Simulation summary

According to ωB97M-V/SMD//B3LYP-D4 with no outer waters, the neutral complex [Ca(SO4)(H2O)5] in water (distorted pentagonal bipyramidal, singlet, ligand bound by 2 sulfuryl O; ligand, in any protonation state: sulfate) has an intrinsic atomic orbital charge on Ca of 1.76 e, an intrinsic atomic orbital charge on the SO4 ligand of -1.86 e, a mean intrinsic atomic orbital charge per water ligand of 0.02 e and an intrinsic atomic orbital charge on the most positive H of 0.430 e.